First-principles data

Task: estimate the HSE06 result for a Ge atom (bonded to 4 O at 1.73 to 1.90 Å; 2.6 Å from the defect's centre; 4.9 Å into the amorphous GeO2 from the other interface) at interstitial H (charge +1; 3.8 Å into the amorphous GeO2 from the interface) in a stack of GeO2-covered Ge(001) (remark: one small model of the interface).
Answer: intrinsic-atomic-orbital (IAO) charge of Ge (ground state) 1.66 e

Q: What does HSE06 give for a Ge atom (bonded to 2 Si at 2.36 to 2.38 Å and 2 Ge at 2.42 to 2.43 Å; 3.3 Å from the defect's centre; 7.6 Å into the Si0.5Ge0.5 from the other interface) at interstitial H (charge +1; 8.3 Å into the Si0.5Ge0.5 from the interface) in a stack of SiO2 on Si0.5Ge0.5(001) strained to Si (remark: one small model of the interface; the alloy is an ordered stand-in)?
A: The intrinsic-atomic-orbital (IAO) charge of Ge (ground state) is -0.06 e.